Simulation summary

MgCu2SiS4(100) surface (I-42m, no. 121), film thickness 8.1 Å by r2SCAN => ionization energy 5.5 eV
BaTiO3(001) surface (C2/c, no. 15), film thickness 5.9 Å by HISS => ionization energy 7.1 eV
Sr2PtNiO6(11-20) surface (R-3, no. 148), film thickness 5.6 Å by LDA => ionization energy 5.0 eV
SrMgGe (Pnma), (100) surface, 7.8 Å film by HISS => ionization energy 3.6 eV
Y2O3, (001) film, about 13 Å thick by HSE06 => ionization energy 4.7 eV
K2MgH3F(010) surface (Immm, no. 71), film thickness 10.1 Å by PBEsol => ionization energy 3.6 eV
CoOsF6(11-20) surface (R-3, no. 148), film thickness 10.4 Å by r2SCAN+rVV10 => ionization energy 6.6 eV
CaBiO2Cl (P21/m), (010) surface, 10.2 Å film by r2SCAN => ionization energy 5.7 eV
BeZn3Te4(100) surface (I-42m, no. 121), film thickness 11.9 Å by r2SCAN+D3(BJ) => ionization energy 5.7 eV
CoI2O6(001) surface (P2_1, no. 4), film thickness 9.3 Å by LDA+U => ionization energy 5.7 eV
Na4TlI5(001) surface (Immm, no. 71), film thickness 11.5 Å by r2SCAN+rVV10 => ionization energy 5.1 eV
Li2HfCl6 (R-3, no. 148), 2D sheet, 1L by HISS => ionization energy 9.7 eV
MgZn2WN4(100) surface (I-42m, no. 121), film thickness 4.7 Å by r2SCAN => ionization energy 5.5 eV
CdZn4Se4Te (I-4m2), (100) surface, 4.1 Å film by r2SCAN => ionization energy 5.7 eV
SnAt2 (P63mc), sheet, 1 layer by r2SCAN => ionization energy 5.6 eV
Na2InGaSe4(100) surface (I-4, no. 82), film thickness 13.4 Å by BEEF-vdW => ionization energy 5.7 eV
KIBr2(10-10) surface (R-3m, no. 166), film thickness 9.1 Å by HSE06 => ionization energy 6.7 eV
CdHgTe2 (P2_1/c, no. 14), 2D sheet, 3 layers thick by HSE06+D3(BJ) => ionization energy 5.7 eV
Tl3SeF(010) surface (P2_1/m, no. 11), film thickness 8.5 Å by HSE06 => ionization energy 4.7 eV
Li2AcBS4(100) surface (I-42m, no. 121), film thickness 15.8 Å by r2SCAN+D3(BJ)-ATM => ionization energy 6.2 eV
ScAgP2Se6, sulfur at the selenium position in a sheet, site fraction 1/18 by LDA => ionization energy 5.9 eV
CdI2-type CaI2, 2D sheet, 2 layers thick by r2SCAN+D3(BJ)-ATM => ionization energy 7.0 eV
CdZn3Se2Te2(11-20) surface (R3m, no. 160), film thickness 4.2 Å by r2SCAN+D4 => ionization energy 5.8 eV
InSb3S2Te4 (P1, no. 1), 2D sheet, 1L by rVV10 => ionization energy 5.6 eV